* amorphous phase of In-Ga-Zn-O with 4:1:1 cation stoichiometry, Ga atom (bonded to 4 O; to 5 O without the defect; 2.45 Å from the defect) at an O vacancy (charge +2; the missing O was bonded to 3 In and 1 Ga; nearest metals In at 2.2 Å, In at 2.3 Å, In at 2.4 Å, Ga at 2.4 Å and In at 3.1 Å): LAK on r²SCAN geometries (remark: such values missed their lab check; a learned potential made the glass) nuclear quadrupole coupling constant C_Q of ⁷¹Ga 10.5 MHz
* amorphous phase of In-Ga-Zn-O with 1:3:2 cation stoichiometry, Ga atom (bonded to 4 O at 1.81 to 1.92 Å) (the lower in coupling of 2 such), quenched structure 5, no defects: r²SCAN with semicore states (remark: such values missed their lab check; a learned potential made the glass) nuclear quadrupole coupling constant C_Q of ⁷¹Ga 19.9 MHz
* amorphous oxide of Ga and Zn in the atomic ratio 1:2, Ga atom (bonded to 4 O; to 5 O without the defect; 3.77 Å from the defect) at interstitial H (charge -1; as H on metal; nearest metals Zn at 1.6 Å, Zn at 1.6 Å, Zn at 2.6 Å, Zn at 2.8 Å and Zn at 3.5 Å): LAK on r²SCAN geometries (remark: such values missed their lab check; a learned potential made the glass; usually not the lowest form at this charge; includes a lasting rearrangement of the glass) nuclear quadrupole coupling constant C_Q of ⁷¹Ga -15.3 MHz
* amorphous phase of In-Ga-Zn-O with 2:2:1 cation stoichiometry, Ga atom (bonded to 4 O; 2.72 Å from the defect) at interstitial H (charge -1; as a hydroxyl; nearest metals In at 2.6 Å, Ga at 2.7 Å, In at 2.8 Å, In at 2.9 Å and In at 2.9 Å): HSE06 on r²SCAN geometries (remark: such values missed their lab check; a learned potential made the glass; the structure isn't a minimum in HSE06; metals trap two of the electrons, and in HSE06 such forms are almost never as stable as charge +1; includes a lasting rearrangement of the glass) nuclear quadrupole coupling constant C_Q of ⁷¹Ga 12.1 MHz
* non-crystalline Ga2O3, Ga atom (bonded to 5 O; 3.75 Å from the defect) at an O vacancy (charge 0; the missing O was bonded to 3 Ga; nearest metals Ga at 1.3 Å, Ga at 1.7 Å, Ga at 3.0 Å, Ga at 3.2 Å and Ga at 3.3 Å): r2SCAN (remark: such values missed their lab check; a learned potential made the glass; includes a lasting rearrangement of the glass) nuclear quadrupole coupling constant C_Q of ⁷¹Ga -17.3 MHz, EFG asymmetry parameter η 0.57
* non-crystalline InGaZnO4, Ga atom (bonded to 4 O at 1.79 to 1.94 Å), quenched structure 5, no defects: r2SCAN (remark: such values missed their lab check; a learned potential made the glass) nuclear quadrupole coupling constant C_Q of ⁷¹Ga 24.9 MHz, EFG asymmetry parameter η 0.84
* amorphous Ga-Zn oxide (Ga:Zn = 2:1), Ga atom (bonded to 4 O; 3.92 Å from the defect) at interstitial H (charge -1; as a hydroxyl; nearest metals Ga at 2.4 Å, Zn at 2.4 Å, Ga at 2.7 Å, Ga at 2.9 Å and Ga at 2.9 Å): HSE06 on r²SCAN geometries (remark: such values missed their lab check; a learned potential made the glass; metals trap two of the electrons, and in HSE06 such forms are almost never as stable as charge +1; includes a lasting rearrangement of the glass) nuclear quadrupole coupling constant C_Q of ⁷¹Ga -11.0 MHz
* amorphous phase of In-Ga-Zn-O with 2:1:3 cation stoichiometry, Ga atom (bonded to 4 O; to 5 O without the defect; 2.28 Å from the defect) at an O vacancy holding one H (charge +1; as H on metal; the missing O was bonded to 1 In, 2 Ga and 1 Zn; nearest metals Ga at 1.8 Å, Zn at 2.0 Å, Ga at 2.3 Å, In at 2.6 Å and In at 3.3 Å): r2SCAN (remark: such values missed their lab check; a learned potential made the glass) nuclear quadrupole coupling constant C_Q of ⁷¹Ga -27.1 MHz, EFG asymmetry parameter η 0.23
* amorphous phase of In-Ga-Zn-O with 2:1:1 cation stoichiometry, Ga atom (with a share of the trapped electrons; neighbours O at 1.84, 1.86 and 1.94 Å; nearest metal Ga at 2.47 Å; 2.68 Å from the defect) at an O vacancy holding one H (charge -1; as H on metal; the missing O was bonded to 1 In, 1 Ga and 2 Zn; nearest metals In at 1.8 Å, Zn at 2.0 Å, Zn at 2.3 Å, Ga at 2.7 Å and Ga at 3.5 Å): r2SCAN (remark: such values missed their lab check; a learned potential made the glass; it may ionize in a larger cell; metals trap two of the electrons, and in HSE06 such forms are almost never as stable as charge +1) nuclear quadrupole coupling constant C_Q of ⁷¹Ga 24.0 MHz, EFG asymmetry parameter η 0.33
* amorphous In-Ga-Zn oxide (In:Ga:Zn = 3:1:2), Ga atom (bonded to 4 O at 1.82 to 1.87 Å) (the lower in coupling of 2 such), defect-free, quenched sample 1: r²SCAN with semicore states (remark: such values missed their lab check; a learned potential made the glass) nuclear quadrupole coupling constant C_Q of ⁷¹Ga 11.3 MHz
* amorphous phase of In-Ga-Zn-O with 2:1:2 cation stoichiometry, Ga atom (bonded to 4 O; 3.34 Å from the defect) at an O vacancy holding two H (charge 0; as two H on metals; the missing O was bonded to 3 In and 1 Ga; nearest metals Ga at 1.9 Å, In at 2.3 Å, In at 2.6 Å, In at 2.6 Å and Ga at 3.3 Å): r2SCAN (remark: such values missed their lab check; a learned potential made the glass; the sign means little, as η is near 1) nuclear quadrupole coupling constant C_Q of ⁷¹Ga -20.6 MHz, EFG asymmetry parameter η 0.94
* amorphous phase of In-Ga-Zn-O with 1:1:2 cation stoichiometry, Ga atom (bonded to 4 O at 1.85 to 1.92 Å), quenched structure 3, no defects: LAK on r²SCAN geometries (remark: such values missed their lab check; a learned potential made the glass) nuclear quadrupole coupling constant C_Q of ⁷¹Ga 17.5 MHz